Simulation summary

According to DFT (r2SCAN), titanium zirconium ruthenium oxide (Ti2ZrRuO8) [#71] (remark: doubtful: it includes the strain energy of another functional's geometry) has a formation energy from the elements of -2.84 eV/atom.
At the LAK level, Mg4SeTe3 [#115] shows a calculated max. energy gap near EF of 3.053 eV and a calculated gap between the highest occupied and lowest unoccupied levels of 3.053 eV.
According to DFT (PBEsol), the (11-20) surface plane of L11 PtPd (9.6 Å thick) has a surface energy σ of 2.19 J m⁻².
According to HSE06@PBE, the (10-10) surface of CdZn2Se3 [P63mc] (3.5 Å film) has a calculated smallest direct gap of 2.854 eV.
At the DFT (PBEsol) level, Ca2TeSe [#123] shows a calculated max. energy gap near EF of 1.406 eV and a calculated gap between the highest occupied and lowest unoccupied levels of 1.406 eV.
According to DFT (LDA), the (010) surface plane of Cd2ZnSeTe2 [#44] (4.3 Å thick) has a calculated smallest direct gap of 1.444 eV.
At the TPSS level, PbMg2IBr5 [#6] (remark: doubtful: it includes the strain energy of another functional's geometry) shows a formation energy from the elements of -1.31 eV/atom.
At the DFT (PBEsol) level, the (001) surface plane of open-framework elemental silicon (Si24) (12.8 Å slab, dangling bonds saturated with H) shows an ionization potential of 4.41 eV.
According to PBEsol+D3(BJ), a (110)-oriented slab of silicon(IV) oxide (SiO2) (thickness of about 12 Å, with substitution of the outermost O by S) has an ionization potential of 7.07 eV.
At the DFT (PBEsol) level, CSi2 [#8] shows a density ρ of 2.833 g/cm3, a mean NN distance of 1.860 Å, a unit cell dimension a of 5.726 Å, a lattice parameter b of 9.959 Å, a unit-cell edge length c of 5.899 Å and an angle between the a and c axes of the conventional cell of 108.1 °.
According to SevenNet-0 (machine-learned potential), the (010) surface plane of Al2PAs [#8] (4.0 Å thick) has a surface energy σ of 0.56 J m⁻².
At the DFT (PBEsol) level, a neutral Sn vacancy (site 2 of 2) in Sn3GeO8 [C2/m] (36-atom cell) shows a total magnetization of the cell of 3.93 Bohr magnetons and a maximum local spin moment of 0.482 Bohr magnetons.